amorphous Al2O3 with 7.2 OH per nm², surface O atom (bonded to H and Al, and to Si of the adsorbate; 0.1 Å below the adsorbate-free surface's top heavy atom) beside intact adsorbed SiCl4, coverage 0.90 per nm² by HSE06 ΔSCF on r2SCAN+rVV10 geometries (remark: its lab check passed, but had no case like this; one small patch, and a learned potential made the glass; the surface is metastable, as it has a lower form; a bond of the surface opens) -> core-level O 1s binding energy (from the vacuum level of the adsorbate-free surface, calibrated to one measured line) 538.80 eV, core-level O 1s binding-energy shift (relative to the substrate's own line) 2.81 eV
an N vacancy near the interface of Si3N4 on the polar faces of GaN, 1.2 Å into the amorphous Si3N4 from interface 1, the Ga face, (0001), of GaN against Si3N4, at a site bonded to 1 Ga + 2 Si by HSE (remark: one site in one model; a metastable level; this method missed its lab check) -> transition level above valence band of GaN (+3/+2) 1.16 eV, transition level below conduction band of GaN (+3/+2) 2.05 eV, transition level above valence band of amorphous Si3N4 (+3/+2) 0.66 eV, transition level below conduction band of amorphous Si3N4 (+3/+2) 3.78 eV